| formula | symmetry | case | theory | a [Å] | lattice parameter b [Å] | cell parameter along the c axis [Å] | D_calc [g/cm^3] | mean nearest-neighbor separation [Å] | shortest bond length from O to its first coordination sphere [Å] |
|---|---|---|---|---|---|---|---|---|---|
| W2InGaO8 | Imm2 | at 4.5 GPa | DFT-r2SCAN | 6.542 | 6.548 | 6.222 | 8.477 | 1.951 | 1.904 |